At the level of a mean-field microkinetic model on optB88-vdW//rev-vdW-DF2 (worse than guessing on published processes), thermal ALD of Cu on Cu(111) from [Cu(Me-amd)]2, then O3, then H2 (doses: 10 Pa for 2 s then 100 Pa for 10 s then 100 Pa for 10 s, with 5 s purges, Me-amd: N,N'-dimethylacetamidinate) (remark: this model missed its lab check; the precursor already loosens a ligand as it lands; the model has no sink for the precursor's carbon, so any that stays limits growth; saturation is unsure, as dense layers rebuild the surface; unlimited, CVD-like growth from an endless supply of gas) shows a net GPC (Cu, 300 °C) of 5900 atoms/nm² and a net GPC (Cu, 400 °C) of 170000 atoms/nm².